First-principles data

## Co(NO)* dissociation to Co* + NO* over Al/Co-terminated CoAl(110)
rev-vdW-DF2 results
remark: the saddle has no imaginary mode on a rigid slab; an earlier saddle may be higher
cobalt-oxygen distance in the activated complex (bond being broken): 2.33 Å
net QTAIM charge on the adsorbate in the transition state: -1.10 e
zero-point energy contribution to the forward activation barrier: -0.04 eV

## Co(NO)(a) → Co(a) + NO(a) on the (100) face of CoSi exposing both Co and Si
rev-vdW-DF2 results
remark: an earlier saddle may be higher
cobalt-oxygen distance in the activated complex (bond being broken): 2.57 Å
abs(ν_imag) at the TS, rigid slab: 89 cm^-1
net QTAIM charge on the adsorbate in the transition state: -0.57 e
zero-point energy contribution to the forward activation barrier: -0.02 eV